Relaxed structures from a DFT study of La in place of Hf at the 180° domain wall on (010) in polar orthorhombic (Pca21) HfO2

They can include metastable forms and reference structures, such as a clean host or a free molecule. Learned potentials proposed many of the starting structures, and made any amorphous part.

The defect with the wall at one place (Hf55LaO112, charge -1), relaxed in r2SCAN+rVV10:
168
Lattice="5.1112 5.1266 0 -5.1112 5.1266 0 0.0002 0.0001 34.3494" pbc="T T T"
O -1.24 1.346 0.251
O -3.796 6.34 0.25
O 1.315 6.34 0.25
O -1.241 6.473 0.251
Hf 0.089 2.74 1.118
Hf -2.467 4.945 1.117
Hf 2.644 4.945 1.117
Hf 0.089 7.867 1.118
O -3.111 3.191 2.039
O 2 3.191 2.039
O -0.556 4.493 2.039
O -0.556 9.619 2.039
O -0.546 1.925 2.837
O -3.103 5.758 2.837
O 2.009 5.757 2.837
O -0.546 7.052 2.837
Hf 0.095 0.172 3.763
Hf 0.096 5.298 3.763
Hf -2.46 7.51 3.763
Hf 2.651 7.51 3.763
O -1.186 3.793 4.651
O -3.742 3.888 4.65
O 1.369 3.887 4.651
O -1.186 8.92 4.651
O -1.19 1.228 5.114
O -1.19 6.354 5.114
O -3.746 6.453 5.114
O 1.365 6.453 5.114
Hf 0.089 2.731 6.019
Hf -2.467 4.948 6.018
Hf 2.645 4.948 6.018
Hf 0.089 7.858 6.018
O -3.134 3.207 6.947
O 1.977 3.207 6.949
O -0.581 4.47 6.949
O -0.579 9.598 6.947
O -0.587 1.904 7.709
O -3.147 5.774 7.706
O 1.967 5.774 7.707
O -0.59 7.029 7.707
Hf 0.076 0.165 8.666
Hf 0.076 5.292 8.667
Hf -2.48 7.508 8.666
Hf 2.632 7.511 8.666
O -3.753 3.89 9.542
O 1.356 3.89 9.547
O -1.2 8.91 9.542
O -1.199 3.785 9.551
O -1.209 1.225 10.002
O -1.21 6.346 10
O -3.764 6.449 10.007
O 1.348 6.45 10.002
Hf 0.073 2.726 10.925
Hf -2.485 4.945 10.928
Hf 2.635 4.943 10.924
Hf 0.073 7.858 10.922
O -3.147 3.195 11.834
O 1.967 3.197 11.833
O -0.571 9.612 11.821
O -0.601 4.461 11.851
O -0.6 1.899 12.61
O -3.173 5.753 12.621
O 1.93 5.773 12.597
O -0.627 7.01 12.584
Hf 0.037 0.15 13.591
Hf 0.05 5.302 13.564
Hf -2.525 7.494 13.567
Hf 2.609 7.506 13.568
O -1.26 8.912 14.328
O 1.313 3.865 14.422
O -1.237 3.802 14.453
O -3.783 3.863 14.458
O -1.228 6.383 14.905
O 3.855 6.364 14.886
O 1.324 6.453 14.897
O -3.79 6.414 14.966
Hf 0.053 2.748 15.822
Hf -2.448 4.943 15.838
Hf 2.556 4.928 15.814
Hf 0.044 7.858 15.809
O 4.373 4.441 16.536
O -0.49 4.567 16.688
O 1.919 3.195 16.796
O -3.266 3.323 16.857
O -0.724 2.051 17.465
O 1.998 5.791 17.546
O -2.766 5.803 17.58
O -0.459 7.162 17.624
La -4.966 5.212 18.399
Hf 0.091 5.314 18.491
Hf -2.417 7.548 18.54
Hf 2.64 7.519 18.537
O -1.142 3.827 19.4
O 1.378 3.917 19.424
O -3.623 3.803 19.577
O -1.228 8.83 19.596
O -1.124 6.344 19.901
O 1.372 6.414 19.894
O -1.234 1.34 19.982
O -3.628 6.521 19.951
Hf 0.121 2.745 20.78
Hf -2.403 4.961 20.808
Hf 2.67 4.964 20.804
Hf 0.143 7.834 20.835
O -0.528 4.489 21.748
O -3.082 3.217 21.818
O 1.994 3.244 21.786
O -0.509 9.63 21.752
O -0.499 1.95 22.568
O -3.067 5.763 22.557
O 2.023 5.769 22.556
O -0.538 7.056 22.564
Hf 0.135 0.184 23.441
Hf -2.442 7.52 23.447
Hf 0.128 5.303 23.453
Hf 2.695 7.511 23.466
O -1.197 9.034 24.346
O -3.75 3.788 24.366
O 1.357 3.792 24.365
O -1.193 3.911 24.357
O -1.163 6.34 24.845
O -3.715 6.484 24.846
O 1.39 6.476 24.845
O -1.156 1.207 24.851
Hf 0.059 2.743 25.692
Hf 2.616 4.949 25.689
Hf -2.498 4.953 25.688
Hf 0.056 7.872 25.686
O -1.856 3.199 26.634
O -4.413 4.495 26.639
O 0.701 4.492 26.641
O -1.855 8.326 26.635
O 0.674 1.934 27.436
O -1.884 5.759 27.437
O 3.227 5.759 27.437
O 0.672 7.061 27.433
Hf 0.027 0.178 28.336
Hf 0.028 5.305 28.335
Hf -2.528 7.515 28.335
Hf 2.582 7.515 28.333
O 1.313 3.803 29.244
O -1.243 3.889 29.242
O 3.868 3.889 29.243
O 1.312 8.929 29.244
O -1.251 1.328 29.715
O -3.806 6.365 29.715
O 1.305 6.365 29.714
O -1.251 6.454 29.715
Hf 0.025 2.74 30.586
Hf -2.53 4.951 30.585
Hf 2.58 4.952 30.585
Hf 0.025 7.866 30.587
O -1.892 3.199 31.522
O -4.447 4.491 31.522
O 0.664 4.492 31.522
O -1.892 8.326 31.522
O 0.664 1.935 32.323
O -1.891 5.754 32.322
O 3.22 5.754 32.323
O 0.664 7.061 32.323
Hf 0.022 0.178 33.232
Hf 0.022 5.305 33.232
Hf -2.534 7.509 33.231
Hf 2.578 7.509 33.231
O -1.206 3.779 34.109
O -3.762 3.908 34.11
O 1.349 3.908 34.11
O -1.206 8.905 34.109
